| compound | space group | theory | volume [Å³ per atom] |
|---|---|---|---|
| CoBe3 | P63/mmc | r2SCAN meta-GGA | 8 |